Compound	Space group	System	Theory	Computed band gap [eV]
BiLiCl4	C2/m	2D sheet, N = 2 layers	PBE0@PBE	4.53